Calculated properties

According to r2SCAN+rVV10//rev-vdW-DF2, CH2C(C)C adsorbed on Ni(111) (remark: the same calculation in rev-vdW-DF2 missed its lab check) has an energy of formation from CH4(g) and H2(g) of 6.59 eV.